Calculated properties

With HSE06 (relaxed in HSE06), we obtain for a self-trapped hole center in the peroxide configuration (q = +2) in amorphous In-Ga-Zn oxide (1:1:2 cation ratio) (within a few Å of an O site at the valence band maximum, originally coordinated to four Zn atoms at 1.93, 1.97, 1.98 and 2.04 Å) (remark: a learned potential made the glass; not checked against measurements, and a related check on crystals missed; one site in one model) an effective correlation energy U of -0.77 eV. Calculations on H2O adsorbed on a full inhibitor layer of benzotriazole (bound by benzotriazole → C6H4N3* + ½ H2; 4.7 per nm²) on bare (111) face of copper (1.48 nm² periodic slab model) with r²SCAN+rVV10 (remark: includes a rearrangement of the surface) yield a change in the cell's dipole moment on adsorption (positive if its positive end points outward) of 0.10 e Å, a change in work function on adsorption of -0.14 eV, a zero-point correction to the adsorption energy of 0.10 eV and a harmonic entropy of adsorption (250 °C, 1 bar) of -163 J/(mol K). With LDA, we obtain for wurtzite ZnO with Mg on 25% of the cation sites, with the dopants filling whole columns along c (stress-free, Zn36Mg12O48 cell) (remark: not checked against measurements) a static permittivity perpendicular to c (at fixed strain) of 7.93 and a static permittivity along c (at fixed strain) of 8.77. Calculations on a surface Ti atom (bonded to 5 N, and to C of the adsorbate; level with the adsorbate-free surface's top heavy atom) beside intact adsorbed 1,3-dimethylimidazol-2-ylidene on pristine TiN(100) (adsorbed at a surface density of 0.86 × 10¹⁴ per cm²) with r²SCAN ΔSCF on r²SCAN+rVV10 geometries (remark: its lab check passed, but had no case like this; its calibration, in a metal, may not carry over; the hole is probably overscreened in this small cell) yield a core-level Ti 2p3/2 binding energy (from the Fermi level, calibrated to one measured line) of 454.90 eV. Calculations on the O–vacancy pair moving on the N sublattice in beta-Si3N4 (path: the lowest for long-range travel along one line, charge +2) with DD-r²SCAN (remark: a rival form or path lies close; the pair may not be bound; not checked against measurements) yield a lowest principal value of the saddle's elastic dipole less the ground state's orientation average (positive if it expands the crystal) of -9.0 eV, a middle principal value of the saddle's elastic dipole less the ground state's orientation average (positive if it expands the crystal) of 4.1 eV and a highest principal value of the saddle's elastic dipole less the ground state's orientation average (positive if it expands the crystal) of 18.3 eV. With DD-r²SCAN, we obtain for the H_i defect in 4H-SiC (total magnetic moment 1 μB for q = 0 and 0 μB for q = -1, metastable configuration at q = -1) (remark: one charge is never the lowest (negative U)) a mass-weighted displacement ΔQ between the charge states (0/-1) of 1.11 amu^½ Å and a largest displacement of an atom between the charge states (0/-1) of 0.16 Å. Calculations on AlF/RhAl(110), Al/Rh-terminated surface (periodic surface cell of 1.01 square nanometres) with rev-vdW-DF2 (remark: not checked against measurements) yield a mean adsorption energy per adsorbate (negative if bound) (11.9 per nm²) of -2.44 eV. With PBEsol on r²SCAN geometries, we obtain for the neutral V_Ni defect in NiAl [Pm-3m] (remark: not checked against measurements) a formation energy (against bulk Ni) of 1.12 eV. Calculations on the third transition state in the aqueous cleavage of the B-O bond of B(OH)2-OPO(OH)2 (a cluster model of borophosphosilicate glass) by OH⁻ (3 further explicit waters, etchant at 1 mol/L, associative path; at this point: B-O breaks) with B3LYP-D4/C-PCM yield a B-O distance (bond to the leaving group) of 1.973 Å and a magnitude of the imaginary frequency of 236 cm-1. Calculations on the reaction TiI4* + AlI2* → AlI3* + TiI3* on Al-terminated γ-TiAl(110) with harmonic transition-state theory on rev-vdW-DF2 (remark: this method missed its lab check on barriers; an adsorbed state has a lower form, perhaps behind a barrier; the path may rise further; a lower minimum lies just before the saddle; only an estimate, as no saddle converged; a reactant or product has no intact minimum; further bonds break past the saddle) yield a log10 of the forward rate constant in s⁻¹ (200 °C, per site at unit coverages) of 12.2, a log10 of the forward rate constant in s⁻¹ (300 °C, per site at unit coverages) of 12.2 and a log10 of the forward rate constant in s⁻¹ (400 °C, per site at unit coverages) of 12.2. With rev-vdW-DF2 on r²SCAN+rVV10 geometries, we obtain for the reaction Si-H + NH3 → Si-NH2 + H2 of one molecule with one Si-H bond in hydrogenated amorphous SiCN with 39 atomic percent hydrogen (simulated as Si36N22C28H54) (at one 1.49 Å bond picked for a low product, with the attacked Si bonded to 1 H, 2 N and 1 C, and the leaving H to 1 Si) (remark: the same calculation in r2SCAN+rVV10 missed its lab check on reaction energies; the glass is a bond-switching model) a reaction energy (from the free gas and the empty glass, with the by-product removed to the gas, negative if favourable) of -0.66 eV. Calculations on the B_Al defect in cubic AlP (neutral defects, 1 × 10²⁰ cm⁻³, 300 K, RTA) with HSE06 (partly with r²SCAN force constants) + T-matrix and Boltzmann transport (remark: the same calculation in r2SCAN missed its lab check) yield a phonon frequency (below which 50% of the heat is carried) of 2.4 THz and a phonon mean free path (below which 50% of the heat is carried) of 380 nm. Calculations on O at the (10-13)[1-210] symmetric tilt grain boundary in hcp Ru (interstitial segregant, 2.25 atoms/nm² of boundary) with r²SCAN yield a shortest O-Ru distance of 1.96 Å, a Bader charge of the O solute of -1.02 e and an expansion normal to the boundary, relative to the clean one of 0.11 Å. Calculations on an F atom (bonded to Ti of the surface) of reacted WF6 (split into F4W (on Si and Ti), F (on Si and Ti) and F (on Ti)) on bare C54-TiSi2(001) (coverage 0.64 per nm²) with r²SCAN ΔSCF on r²SCAN+rVV10 geometries (remark: its lab check passed, but had no case like this; the thin slab distorts; the surface is metastable, as it has a lower form; other products may be lower) yield a core-level F 1s binding energy (from the Fermi level, calibrated to one measured line) of 683.67 eV. Calculations on V_O–H complex near the a-Al2O3/a-InGaZnO4 interface (z = 1.6 Å into amorphous InGaZnO4, with z = 0 at interface 2) with HISS (remark: one site in one model; shallow levels aren't counted; the passivant doesn't stay bonded at the defect; includes a wider rearrangement of the stack; its depth differs with its charge) yield a stable charge with the Fermi level at the VBM of amorphous InGaZnO4 of 3 e and a stable charge with the Fermi level at the CBM of amorphous InGaZnO4 of 1 e. Calculations on F atom loss from gaseous Ta(SiH3)F4 to form Ta(SiH3)F3 with r²SCAN-D4//ωB97X-D3(BJ) (remark: not checked against measurements) yield a bond dissociation energy at 0 K of 6.09 eV. With r²SCAN, we obtain for Ga on Si's site next to interstitial F in diamond cubic Si [Fd-3m] (charge 0, C1 symmetry, atom: the defect's F, with 1 Si and 1 Ga as neighbours) a single-atom (Einstein) wavenumber (stiffest axis, with all other atoms held) of 640 cm-1, a single-atom (Einstein) wavenumber (middle axis, with all other atoms held) of 146 cm-1 and a single-atom (Einstein) wavenumber (softest axis, with all other atoms held) of 100 cm-1. With scalar-relativistic PBE0, we obtain for an isolated pair of neutral P and La atoms (lowest electronic state found, spin-unrestricted) (remark: unlike r2SCAN's) a net number of unpaired spins (0.3 Å apart) of 2, a net number of unpaired spins (0.45 Å apart) of 2 and a net number of unpaired spins (1.4 Å apart) of 0.00. Calculations on a free-standing (101) film of 6 cation layers cut from tetragonal (P42/nmc) Hf0.5Zr0.5O2 (indexed on a 3.6 × 3.6 × 5.2 Å cell, Hf and Zr in alternate planes, bare, doped with 2 Gd for Hf and 1 O vacancy per 45 Å² cell, dopants in the second cation layer) with r²SCAN on r²SCAN+rVV10 geometries (remark: not checked against measurements) yield a solution energy (taking up bixbyite Gd2O3 and giving off monoclinic HfO2) of -0.750 eV per Gd and a change on doping in the vacuum-level step (face near the dopants minus far face) of -1.16 eV. Calculations on F2 adsorbed on fluorinated monoclinic HfO2(001), with 7.6 bridging F per nm² (coverage 0.95 per nm², reacted: split into 2 × F (on Hf), 1 F-F bond opened) with RPBE-D3//r²SCAN+rVV10 (remark: not checked against measurements; one of several forms of this termination; the surface is metastable, as it has a lower form; other products may be lower) yield a reactive adsorption energy from the gas (negative if exothermic) of -2.57 eV. Calculations on the etch step (*O)3Si(OH) + HCl(g) → (*O)2SiCl(OH) + *OH (HCl breaking the Si-O back bond) on amorphous SiO2 surface with an OH density of 4.1 nm⁻² (starting geometry around one Si atom: Si-O bonds of 1.60, 1.63, 1.64 and 1.64 Å, in a cell of 1.45 nm²) with transition-state theory on ωB97M-V//r²SCAN+rVV10 (remark: r2SCAN+rVV10 missed its lab check on barriers; one patch of a glass that a learned potential made; one site of one small amorphous model; the surface is metastable, as it has a lower form) yield a log10 of the rate of crossing the barrier in s⁻¹ (from the gas at 1 Torr, per free site, 25 °C) of -17.3, a log10 of the rate of crossing the barrier in s⁻¹ (from the gas at 1 Torr, per free site, 250 °C) of -8.9, a log10 of the rate of crossing the barrier in s⁻¹ (from the gas at 1 Torr, per free site, 600 °C) of -4.4, a log10 of the rate constant of crossing the barrier in s⁻¹ (from the adsorbed state, 25 °C) of -12.9, a log10 of the rate constant of crossing the barrier in s⁻¹ (from the adsorbed state, 250 °C) of -2.4 and a log10 of the rate constant of crossing the barrier in s⁻¹ (from the adsorbed state, 600 °C) of 3.2. With HSE06, we obtain for a C dangling bond (backed by three Si) near the interface of SiO2 on the polar faces of 4H-SiC (model 3) (0.8 Å into the 4H-SiC from interface 2, the C face, (000-1), of 4H-SiC against SiO2, total charge 0, reaction: C• + H2 → C-H + H) (remark: one path at one site in one model; this method missed its lab check) a forward barrier of 0.06 eV, a reverse barrier of 0.25 eV and a reaction energy (final less initial state) of -0.19 eV. Calculations on the reaction SiClN(C(CH3)(NCH(CH3)2))(CH(CH3)2)* → SiN(C(CH3)(NCH(CH3)2))(CH(CH3)2)* + Cl* on Si-terminated CoSi2(111) with optB88-vdW//rev-vdW-DF2 (remark: not checked against measurements) yield a reaction energy (each species adsorbed separately) of 0.00 eV. With LAK on r²SCAN geometries, we obtain for a Ga atom (bonded to 4 O at 1.79 to 1.87 Å) in amorphous In-Ga-Zn oxide (In:Ga:Zn = 4:1:1) (defect-free, quenched sample 1) (remark: such values missed their lab check; a learned potential made the glass) a quadrupole coupling C_Q of ⁷¹Ga of 13.0 MHz. With ωB97M-V/C-PCM//B3LYP-D4, we obtain for the aqueous cleavage of the Ga-P bond of Ga(OH)2(H2O)-PH2 (a cluster model of GaP) by OH⁻ (6 further explicit waters, etchant at 1 mol/L, an alternative to the lowest path found, hydrolysis) (remark: this method missed its lab check; the metal has fewer neighbors than in many solids, so may react far more easily than its film; the metal may hold too few waters; ωB97M-V's barriers on metals are below measured ones) a Gibbs energy barrier at 25 °C (largest rise from the reactants or any minimum reached first) of 117.6 kJ/mol. With HSE06, we obtain for the Pd_In defect in InP an emission width at 300 K (electron capture at charge 0) of 0.22 eV. Calculations on the gas-phase reaction InBr3(NCMe) → InBr3 + MeCN (NCMe: acetonitrile) with r²SCAN-D4//PBE0-D3(BJ) (remark: this method missed its lab check) yield a bond dissociation enthalpy at 298 K of 79.2 kJ/mol. With PBE0-D3(BJ) on r²SCAN+rVV10 geometries, we obtain for one Xe atom in a-C:H with 36 at.% H (modeled as C96H54) (at the minimum-energy site of one simulation cell, centre 2.33 Å from the closest atom of the guest-free glass, closest contact Xe···H = 2.45 Å) (remark: not checked against measurements; the glass is a bond-switching model) a solution energy (from the free gas, negative if bound) of 1.04 eV. Calculations on interstitial Tl in amorphous Si3N4 (net charge +2, Fermi energy at midgap, cell average over ground-state sites) with DD-PBE0 on r²SCAN geometries (remark: not checked against measurements; a learned potential made the glass; charge or spin leaves the guest in some cells; the guest binds to a flaw of the glass in some cells; the glass settled further in some cells) yield a solution energy (against a free Tl atom) of 1.44 eV. Calculations on the Langmuir–Hinshelwood step Al(CH3)(a) + H(a) → Al(a) + CH4(a) on the (110) face of Mo with RPBE//rev-vdW-DF2 (remark: this method puts whole depositions too far uphill) yield a reaction energy (each species adsorbed separately) of 0.66 eV. With HSE06 on r²SCAN+rVV10 geometries, we obtain for antipolar orthorhombic (Pbca) HfO2 with Y on 12.5% of the cation sites and F on 6.25% of the anion sites (stress-free, one quasi-random Hf28Y4O60F4 cell) (remark: not checked against measurements) a highest filled level relative to the polar Pca21 phase's (aligned at the anions) of -0.07 eV and a lowest empty level relative to the polar Pca21 phase's (aligned at the anions) of -0.12 eV. With r²SCAN ΔSCF on r²SCAN+rVV10 geometries, we obtain for an O atom (in ClMoO2; bonded to Mo, and to Zn of the surface) of reacted MoO2Cl2 (split into ClMoO2 (on F, O and Zn) and Cl (on Zn)) on fluorinated wurtzite ZnO(10-10), with 11.9 F per nm² (adsorbed at a surface density of 0.75 × 10¹⁴ per cm²) (remark: its lab check passed, but had no case like this; the surface is metastable, as it has a lower form; other products may be lower; less sure, as electrons probably drifted into a level that the hole pulls down) a core-level O 1s binding energy (from the vacuum level of the adsorbate-free surface, calibrated to one measured line) of 537.83 eV, a core-level O 1s binding-energy shift (relative to the substrate's own line) of 0.66 eV and a final-state (screening) part of the O 1s shift (relative to the substrate's own line) of 0.02 eV.